hybrid DFT (HSE06) run on Cr₂AuSe₄ (Fd-3m, No. 227) finished: near-Fermi-level density of states (DOS, window half-width ≈ 0.4 eV) = 0.274 states/eV per atom, electron spin polarization in an energy window around EF = 23.96 %, largest on-site spin moment = 3.150 μB